Calculated properties

formula; space group; system; method; remark; DMFT plasma frequency from the optical conductivity below 0.5 eV [eV]
SrFe₄Sb₁₂; Im3̄; -; r2SCAN+DMFT at 600 K with no U on the anions and a fixed double counting, paramagnetic, from the conductivity under 0.5 eV; -; 2.16
δ′-Ti2N; I41/amd; -; r2SCAN+DMFT at 600 K with no U on the anions, paramagnetic, from the conductivity under 0.5 eV; -; 3.53
TbFe₄B; P6/mmm; -; r2SCAN+DMFT at 600 K with a fixed double counting, paramagnetic, from the conductivity under 0.5 eV; -; 4.33
MnFe₄Si₃; Amm2; -; r2SCAN+DMFT at 600 K with a fixed double counting, paramagnetic, from the conductivity under 0.5 eV; -; 3.31
Mn₃FeGe₂; Amm2; double counting: fixed, bands: r2scan, kelvin: 600, wavelength: 5000; r2SCAN+DMFT at 600 K with a fixed double counting, paramagnetic, from the conductivity under 0.5 eV; -; 3.66
Mn3Fe8Si5; Pm-3m; -; r2SCAN+DMFT at 600 K with a fixed double counting, paramagnetic, from the conductivity under 0.5 eV; -; 2.43
Fe₂Co₃Ga; P6̄2m; double counting: fixed, bands: r2scan, kelvin: 600, wavelength: 5000; r2SCAN+DMFT at 600 K with a fixed double counting, paramagnetic, from the conductivity under 0.5 eV; -; 4.92
ZrMn₆GaSn₅; P6̄m2; -; r2SCAN+DMFT at 600 K with a fixed double counting, paramagnetic, from the conductivity under 0.5 eV; -; 3.31
MnCo₃Si₄; R3; -; r2SCAN+DMFT at 600 K with a fixed double counting, paramagnetic, from the conductivity under 0.5 eV; -; 2.72
Fe₅Ni₇; C2/m; -; r2SCAN+DMFT at 600 K with a fixed double counting, paramagnetic, from the conductivity under 0.5 eV; -; 5.21
Co₅Si₂B; I4/mcm; -; r2SCAN+DMFT at 600 K with a fixed double counting, paramagnetic, from the conductivity under 0.5 eV; -; 4.17
L10 CoPt; P4/mmm; -; r2SCAN+DMFT at 600 K with a fixed double counting, paramagnetic, from the conductivity under 0.5 eV; -; 6.67
Mn2CoB2; P4/mbm; double counting: fixed, bands: r2scan, kelvin: 600, wavelength: 5000; r2SCAN+DMFT at 600 K with a fixed double counting, paramagnetic, from the conductivity under 0.5 eV; -; 4.29
Er₂Mn₂C₃; C2/m; -; r2SCAN+DMFT at 600 K with a fixed double counting, paramagnetic, from the conductivity under 0.5 eV; -; 3.29
Ti₂InN MAX phase; -; -; r2SCAN+DMFT at 600 K with no U on the anions, paramagnetic, from the conductivity under 0.5 eV; -; 3.79
Ti₂VO₄; C2/c; double counting: fixed, bands: r2scan, kelvin: 600, wavelength: 633; r2SCAN+DMFT at 600 K with no U on the anions and a fixed double counting, paramagnetic, from the conductivity under 0.5 eV; as a metal, which may be false; 2.55
FeCo₆; C2/m; -; r2SCAN+DMFT at 600 K with a fixed double counting, paramagnetic, from the conductivity under 0.5 eV; -; 5.83
Co₂ZrAl; Fm3̄m; -; r2SCAN+DMFT at 600 K with a fixed double counting, paramagnetic, from the conductivity under 0.5 eV; -; 3.44
Co₃Ni; Pm3̄m; double counting: fixed, bands: r2scan, kelvin: 600, wavelength: 5000; r2SCAN+DMFT at 600 K with a fixed double counting, paramagnetic, from the conductivity under 0.5 eV; -; 6.58
Zr₃TaFe₈; R3m; -; r2SCAN+DMFT at 600 K with a fixed double counting, paramagnetic, from the conductivity under 0.5 eV; -; 4.39
tetragonal Sr₈Fe₈O₂₃; -; -; PBEsol+DMFT at 600 K with no U on the anions, paramagnetic, from the conductivity under 0.5 eV; -; 1.57
Ti₃O₄; I4/mmm; -; r2SCAN+DMFT at 600 K with no U on the anions, paramagnetic, from the conductivity under 0.5 eV; -; 5.26
Fe2TiAl; Fm-3m; double counting: fixed, kelvin: 600, wavelength: 532; r2SCAN+DMFT at 600 K with a fixed double counting, paramagnetic, from the conductivity under 0.5 eV; -; 3.44
HfFe6Ga6; Immm; -; r2SCAN+DMFT at 600 K with a fixed double counting, paramagnetic, from the conductivity under 0.5 eV; -; 3.86